Computed values

We ran transition-state theory on r2SCAN+rVV10 on the reaction Si-CH3 + CH3OH → Si-OCH3 + CH4 of one molecule with one Si-CH3 bond in hydrogenated amorphous silicon carbide (SiC:H) with 42% H (modelled as Si40C44H60) (at one 1.86 Å bond picked as typical, with the attacked Si bonded to 4 C, and the leaving C to 3 H and 1 Si at angles of 107°, 113° and 114° to the bond) (remark: not checked against measurements; the glass is a bond-switching model; no tunnelling or back reaction) and found that its log10 of the frequency factor in s⁻¹ at 900 °C, zero-point term included is 12.9.